DFT results

Q: What does r²SCAN give for Sr5Zn3 (P4/mmm)?
A: The net magnetic moment is 0.00 μB/atom.

Q: What does r2SCAN with spin–orbit coupling give for CoCuNi2 (R-3m)?
A: The magnetic anisotropy constant is 0.61 MJ/m³, the magnetic anisotropy energy is 0.055 meV per magnetic atom, the magnetic anisotropy field is 1.8 T, the magnetic hardness parameter is 1.01 and the bound on the energy product is 149 kJ/m³.

Task: estimate the r²SCAN result for Au2GeMg5 (Pbam).
Answer: field gradient Vzz (Au) 13.6 ×10²¹ V/m², field gradient's asymmetry (Au) 0.10, quadrupole coupling size (Au) 179 MHz and highest NQR line (Au) 89.8 MHz

Task: estimate the r²SCAN result for AlPt (C2/m).
Answer: field gradient Vzz (Pt) -11.6 ×10²¹ V/m² and field gradient's asymmetry (Pt) 0.98